Calculated properties

## Rb3BiAs6Se12 (P-3)
HSE06 results
mean electron mass: 0.36 electron masses

## Ag2UO4 (I4/mmm)
rVV10+U results
volume: 16 Å³ per atom

## Ca3Ni2O6 (R-3c)
MACE-MPA-0 (machine-learned potential) results
elastic constant C44: 56.09 GPa
Poisson's ratio (Hill average): 0.276
longitudinal speed of sound in a polycrystal: 6.938 km/s
transverse speed of sound in a polycrystal: 3.859 km/s
elastic Debye temperature: 566.9 K

## LiMgLa2Ru2Si4 (C222), +3% biaxial strain in the (001) plane
r2SCAN results
longest distance from Mg to its first shell of neighbours: 2.560 Å
strain normal to the (001) plane: -2.237 %

## TiRhPtCu (Pmmm)
r2SCAN results
lattice constant a: 3.526 Å
lattice constant b: 3.875 Å
lattice constant c: 4.038 Å
density: 12.32 g/cm³
mean distance to the nearest neighbour: 2.620 Å
shortest distance from Ti to its first shell of neighbours: 2.620 Å

## HgGa2SSe3 (P1)
r2SCAN results
energy of formation: -0.6 eV per atom

## Zr2MnIr2CuAl2 (Fmm2)
MACE-MPA-0 (machine-learned potential) results
energy of formation: -0.6 eV per atom

## Ag2SiS3 (P21/c)
PBEsol results
hole mass (harmonic mean over directions): 1.620 m_e